Computed values

r2SCAN with HSE06 band edges gives a lanthanum-site vacancy in LaZnSbO (P4/nmm, tetragonal) a (0/-) thermodynamic transition level above the valence band edge of 0.01 eV, a (0/-) thermodynamic transition level below the conduction band edge of 0.57 eV, a (-/2-) thermodynamic transition level above the valence band edge of 0.05 eV, a (-/2-) thermodynamic transition level below the conduction band edge of 0.53 eV, a (2-/3-) thermodynamic transition level above the valence band edge of 0.11 eV and a (2-/3-) thermodynamic transition level below the conduction band edge of 0.47 eV.